Calculated properties

- SrAu$_2$Te$_2$ [No. 141]: r2SCAN+rVV10 (remark: has imaginary modes) most negative vibrational frequency of the lattice -19 cm⁻¹, highest phonon frequency ω$_{max}$ 209 cm⁻¹, highest longitudinal-optic mode frequency at the Brillouin zone centre 209 cm⁻¹
- SrNb$_2$O$_6$ [No. 55]: r2SCAN (remark: has imaginary modes) most negative vibrational frequency of the lattice -76 cm⁻¹, highest phonon frequency ω$_{max}$ 904 cm⁻¹, highest longitudinal-optic mode frequency at the Brillouin zone centre 875 cm⁻¹
- Ca$_2$TiO$_4$ [No. 139]: r2SCAN (remark: has imaginary modes) most negative vibrational frequency of the lattice -142 cm⁻¹, highest phonon frequency ω$_{max}$ 896 cm⁻¹, highest longitudinal-optic mode frequency at the Brillouin zone centre 824 cm⁻¹
- D03 Fe$_3$Ga [No. 225]: r2SCAN (remark: has imaginary modes) most negative vibrational frequency of the lattice -50 cm⁻¹, highest phonon frequency ω$_{max}$ 293 cm⁻¹
- CaAg$_2$(CO$_3$)$_2$ [No. 147]: r2SCAN+rVV10 (remark: has imaginary modes) most negative vibrational frequency of the lattice -28 cm⁻¹, highest phonon frequency ω$_{max}$ 1511 cm⁻¹, highest longitudinal-optic mode frequency at the Brillouin zone centre 1511 cm⁻¹
- BiTeO$_4$ [No. 15]: r2SCAN (remark: has imaginary modes) most negative vibrational frequency of the lattice -614 cm⁻¹
- InMoOF$_2$ [No. 123]: r2SCAN+U (remark: has imaginary modes) most negative vibrational frequency of the lattice -115 cm⁻¹, highest phonon frequency ω$_{max}$ 734 cm⁻¹, highest longitudinal-optic mode frequency at the Brillouin zone centre 653 cm⁻¹
- Sr2YMoO6 [C2/m]: r2SCAN+U (remark: has imaginary modes) most negative vibrational frequency of the lattice -57 cm⁻¹, highest phonon frequency ω$_{max}$ 790 cm⁻¹